{"formula": "zinc-blende SiC (3C, F-43m) containing 7.6×10²⁰ In atoms/cm³ in place of 1.56% of the C atoms", "case": "regularly spaced neutral dopants, constrained to the pristine r2SCAN cell, no SO coupling", "xc": "LAK on r2SCAN geometries", "remark": "not checked against measurements", "theoretical mean energy of the majority-spin In p level in the gap (above the valence band edge) [eV]": 1.45, "theoretical bottom of the majority-spin In p level in the gap (above the valence band edge) [eV]": 1.09, "theoretical top of the majority-spin In p level in the gap (above the valence band edge) [eV]": 1.72, "filling fraction of the majority-spin In p impurity level within the gap [%]": 100, "share on In of the majority-spin In p level in the gap [%]": 32}